Simulation summary

formula	case	functional	remark	polarization estimated from nominal ionic charges [μC/cm2]
a (001) superlattice of perovskite SrTiO3 and CaTiO3	3 and 1 cation planes in turn, stress-free, space group Pmc21, pseudocubic axes a ≤ b	GGA-PBEsol	not checked against measurements; the cell is polar, so this may be a frozen ferroelectric's response; omits the quantum motion that keeps real SrTiO3 non-polar	8.9